Simulation summary

SnYSi (space group Fdd2, no. 43); PET-OMAD-S (machine-learned potential) (remark: doubtful: the cell and its end members may not have kept one structure); YSi2–YSn2 mixing energy (I41/amd endmembers as reference) 70.75 meV/atom